Z-phase CrTaN (P4/nmm) (under biaxial strain of +0.75% in the (001) plane) was studied in PBEsol+DMFT, where its max. long-lived d moment (PM state) equals 0.127 Bohr magnetons, its maximum instantaneous local moment of a d shell equals 1.881 Bohr magnetons and its mass enhancement m*/m equals 1.196.

Within SCAN+rVV10, AlNi2Mo (P4/mmm) (+4.5% shear deformation between [110] and [001]) is found to have a theoretical VBM–CBM gap of 0.00 eV.

Within PET-OMat-S (machine-learned potential), NbAu3 (P4/nmm) is found to have a cell volume per atom of 18.2 Å³ per atom.

V4AlZn5 (P1) was studied in HISS, where its near-Fermi-level density of states (DOS, window half-width ≈ 0.4 eV) equals 0.305 states/eV per atom.

RuTa2Zr (P4mm) was studied in PET-OMAD-S (machine-learned potential), where its cell volume per atom equals 17.4 Å³ per atom.

Within HSE06 hybrid DFT, GaPtYSr (Amm2) is found to have a lowest optical-branch frequency at the BZ center (negative for an imaginary mode) of 80.63 1/cm.

Within r2SCAN meta-GGA, CaFeOS (P21) (-2.4% biaxial strain in the (100) plane) is found to have a highest Γ-point phonon frequency of the simulation cell of 593.5 1/cm, a largest local spin magnetic moment μ_spin of 3.129 Bohr magnetons, a strain energy Es of 8.642 meV per atom and an average in-plane normal stress (+ tensile, − compressive) of -3.308 GPa.

Within DFT-LDA, Si3C (R-3m) is found to have a heat of formation of 0.30 eV per atom.

SnAgCsCl6 (P312) was studied in DFT-LDA, where its Voigt–Reuss–Hill shear modulus equals 3.60 GPa, its polycrystalline Young's modulus (Hill) equals 10.17 GPa, its c11 equals 28.52 GPa, its c12 equals 21.91 GPa and its c13 equals 15.22 GPa.

Within r2SCAN meta-GGA, Nb5Hf (C2/m) is found to have a theoretical VBM–CBM gap of 0.00 eV.

Within r2SCAN meta-GGA, ZnRhHf4 (P4/mmm) (under biaxial strain of +1% in the (001) plane) is found to have a near-Fermi-level density of states (DOS, window half-width ≈ 0.2 eV) of 0.563 states/eV per atom, a strain energy Es of 2.235 meV per atom and an average in-plane normal stress (+ tensile, − compressive) of 1.940 GPa.

Within r2SCAN meta-GGA, CuLiNaPS4 (I-4) is found to have a cell volume per atom of 19.6 Å³ per atom.

AgPdSc2 (P4/mmm) was studied in vdW-DF-cx, where its cell volume per atom equals 18.4 Å³ per atom.

KTlPb2Br6 (R3) was studied in HSE06 hybrid DFT (remark: without LO-TO splitting), where its highest Γ-point phonon frequency equals 145 1/cm.

Within PBEsol+SOC, Ni3Sn-type InNi3 is found to have a net magnetic moment μ of 0.12 μ_B/atom.

AlMoTi2N2 (Imm2) was studied in HISS (remark: without LO-TO splitting), where its highest Γ-point phonon frequency equals 734 1/cm.

Within DFT (PBEsol), Ni3Ru3Ge2Si (P-62m) (remark: doubtful) is found to have an intrinsic resistivity at 300 K of 80.0 micro-ohm cm.

ordered Cs0.25K0.75Cl (Cmmm) (under biaxial strain of +4.5% in the (010) plane) was studied in r2SCAN meta-GGA, where its lowest optical-branch frequency at the BZ center (negative for an imaginary mode) equals 41.82 1/cm.

MgCr2SnO6 (R3) (on the lattice of MnCr2SnO6) was studied in HISS, where its largest local spin magnetic moment μ_spin equals 2.658 Bohr magnetons.

Within r2SCAN meta-GGA, CdAg2GeSe2Te2 (Fmm2) is found to have a lowest optical-branch frequency at the BZ center (negative for an imaginary mode) of 22.24 1/cm.

Within r2SCAN meta-GGA, GaCdPdBa (R3m) is found to have a near-Fermi-level density of states (DOS, window half-width ≈ 0.2 eV) of 0.574 states/eV per atom and an average Fermi velocity of 5.088 10⁵ m/s.

InGa4PAs4 (R3m) (+0.75% biaxial strain in the (0001) plane) was studied in PET-OMAD-S+D3(BJ) (machine-learned potential), where its strain energy Es equals 1.045 meV per atom and its average in-plane normal stress (+ tensile, − compressive) equals 1.013 GPa.

AlAuTi (P-6m2) was studied in PBEsol+DMFT, where its max. long-lived d moment (PM state) equals 0.367 Bohr magnetons, its maximum instantaneous local moment of a d shell equals 1.694 Bohr magnetons and its mass enhancement m*/m equals 1.323.

Ga3AlSbAs3 (Pmm2) was studied in HSE06 hybrid DFT, where its theoretical lowest direct band-gap energy E_dir equals 1.167 eV and its direction-averaged hole mass mh (harmonic mean) equals 0.153 m_0.